Computed values

Within HSE06, HfAg3S4 in P-43m is found to have a volume of 29.3 Å³/atom. Within r2SCAN, Mo3Ru in P4/mmm is found to have a volume of 15.2 Å³/atom. NbTaMo4 in Cmm2 was studied in HSE06, where its volume equals 16.1 Å³/atom. Within PBEsol, CsYCdI6 in P312 is found to have a volume of 48.6 Å³/atom. Within LDA, GaRh3 in I4/mmm is found to have a volume of 13.4 Å³/atom. Within SG4, Ba2Y2Zn3Ag5 in P1 (remark: doubtful: it relaxed to a cell whose proportions differ from the given one's by over 8%) is found to have a volume of 23.1 Å³/atom. NbMoAg2Al4 in P-4m2 was studied in PBEsol, where its volume equals 15.8 Å³/atom. SnSi3Ge6 in Cm was studied in r2SCAN, where its volume equals 23.0 Å³/atom.